Calculated properties

crystal & space group & case & functional & result \\
\hline
InAlP$_{2}$ & I$\bar{4}$2d & temperature: 300, bands: hse06, carriers: holes, doping: 19 & strained cells' stresses (r²SCAN+rVV10) & longitudinal elastic stiffness given to AMSET 137 GPa \\
Mo$_{3}$B$_{2}$ & P4/mbm & (211) surface & r2SCAN & vacuum work function 4.42 eV \\
NdTiTaO6 & Pna21 & - & r²SCANh & formation enthalpy -3.49 eV per atom \\
TiW$_{3}$ & Immm & (110) surface & r2SCAN & surface energy per unit area 3.42 J/m2 \\